formula  symmetry  case  theory  remark  formation energy from the elements [eV/atom]
Pd₃Sb  Pm3̄m  -  MS-PBEl  -  -0.41
Mg₅In  Amm2  -  r2SCAN  -  -0.04
ordered Ca₂Sn₀.₅Ge₀.₅Te₃  C2/m  -  revTPSS  doubtful: it includes the strain energy of another functional's geometry  -1.21
PbMgSe2  P4/mmm  P-1 order with 67% unlike pairs  r2SCAN  -  -0.93